CdMnSe2 (Cm) (+2.25% uniaxial strain along [001]) was studied in PBEsol, where its magnetic moment per atom equals 0.00 μB/atom.
Within PET-MAD-S 1.6 (machine-learned potential), tetragonal S₄ScSi₄V₂Y (I4mm) (biaxial ε_∥ = +1.6%, (001) plane) is found to have a strain energy of 6.338 meV/atom and an avg. in-plane stress (+ = tension) of 3.852 GPa.